DFT results

PBE run on Al2 Ga2 Lu1 O12 Sc3 in R3 finished: modulus of rigidity (Hill average) = 79.73 GPa, aggregate Young's modulus Y (VRH) = 206.1 GPa, single-crystal elastic constant C11 = 323.3 GPa, single-crystal elastic constant C12 = 155.9 GPa, single-crystal elastic constant C13 = 88.12 GPa, single-crystal elastic constant C33 = 224.2 GPa
AM05 run on W4Mo in R-3m, (0001) surface, 4.5 Å film finished: D(E) averaged from about 0.2 eV below to about 0.2 eV above EF = 0.701 states/eV per atom